First-principles data

r²SCAN run on ordered Sn0.8Si0.2 (P-3) finished: crystallographic density D_x = 5.23 g/cm3, E_coh per atom = 3.47 eV per atom, N(E_F) = 0.083 per eV per atom
r2SCAN+U+rVV10 run on LiCu4Mg27O32 (lithium copper magnesium oxide) (Pm-3m) finished: crystallographic density D_x = 4.03 g/cm3
PBEsol run on Sc2Cr3Ge4 (scandium chromium germanide) (Pnma) finished: crystallographic density D_x = 6.77 g/cm3, ΔE vs. competing phases = 23 meV atom⁻¹, N(E_F) = 0.47 per eV per atom
r2SCAN+rVV10 run on rhombohedral BiAlO3 (R3c) finished: crystallographic density D_x = 8.59 g/cm3, ΔE vs. competing phases = 29 meV atom⁻¹, E_coh per atom = 5.29 eV per atom; vs experiment: density 8.201 g/cm³ (perovskite, from unit-cell volume)
r²SCAN run on SmAgUO5 (samarium silver uranium oxide) (P2_1/c) finished: crystallographic density D_x = 8.00 g/cm3, ΔE vs. competing phases = 46 meV atom⁻¹
r²SCAN run on Cd3BeCr8S16 (cadmium beryllium chromium sulfide) (P6_3mc) finished: crystallographic density D_x = 4.04 g/cm3, ΔE vs. competing phases = 16 meV atom⁻¹, E_coh per atom = 3.96 eV per atom
r2SCAN+rVV10 run on FeCuAsI (R-3m) finished: crystallographic density D_x = 5.87 g/cm3, ΔE vs. competing phases = 162 meV atom⁻¹, E_coh per atom = 3.42 eV per atom
r²SCAN run on Mn2SiO4 (I4/mmm) finished: crystallographic density D_x = 5.01 g/cm3, ΔE vs. competing phases = 268 meV atom⁻¹, E_coh per atom = 5.36 eV per atom; vs experiment: Mn2SiO4 (orthorhombic, Pnma): density 4.11 g/cm³ (298 K)